DFT results

Formula & System & Functional & Remark & I$_{IR}$ per cell (E ⊥ surface) [km/mol] \\
\hline
α-cristobalite SiO$_2$(101) surface with 4.9 single silanol groups per nm² & band of the rock of CH3 bonded to N (mixed with the bend of OH bonded to Si; antisymmetric N-C stretch of CH3 bonded to N; the 3rd highest in wavenumber of 3 such; one mode per cell) at the reacting site after the step O-H* + Mo(NMe2)4 → O-Mo(NMe2)3* + HNMe2, computational cell 1.6 nm² in area & r²SCAN+rVV10 & not checked against measurements; the product may have lower forms & 16 \\